SiGe3C4 in P-43m, Sb incorporated on the Si sublattice, sublattice concentration 1/4 | HSE06 (remark: doubtful) | total spin magnetic moment of the cell: 0.250 Bohr magnetons | largest local spin magnetic moment μ_spin: 0.019 Bohr magnetons
In3GaSe4 in P3m1, Bi incorporated on the Se sublattice (site 3 of 4), sublattice concentration 1/16 | PBE+D3(BJ) (remark: doubtful: the moment doesn't fit the electron count, so bands are partly filled on this k-mesh) | total spin magnetic moment of the cell: 0.556 Bohr magnetons | largest local spin magnetic moment μ_spin: 0.170 Bohr magnetons
wakefieldite (YVO4), Cd incorporated on the Y sublattice, 16.7% Cd-doped | PBE+U (remark: doubtful: the moment doesn't fit the electron count, so bands are partly filled on this k-mesh) | total spin magnetic moment of the cell: 0.804 Bohr magnetons | largest local spin magnetic moment μ_spin: 0.065 Bohr magnetons
In3GaTe2Se2 in P3m1, Hg incorporated on the In sublattice (next to 1 In and 3 Te), sublattice concentration 1/12 | PBE+D4 (remark: doubtful: the moment doesn't fit the electron count, so bands are partly filled on this k-mesh) | total spin magnetic moment of the cell: 0.787 Bohr magnetons | largest local spin magnetic moment μ_spin: 0.044 Bohr magnetons